Calculated properties

LiTlS (space group P3m1) by HSEsol (remark: doubtful: the k-points may have missed a band edge, or a crossing of bands) → calculated electronic band gap 1.85 eV
Ba$_{3}$Mg$_{2}$Cu$_{2}$Bi$_{4}$ (space group P-3m1) by LDA → calculated electronic band gap 0.00 eV
CaNiAu (space group Imma) by HSE06 → calculated electronic band gap 0.00 eV
SrCaAuAs (space group F-43m), lattice parameters set to SrCaAuSb values by HSE06 → calculated electronic band gap 0.61 eV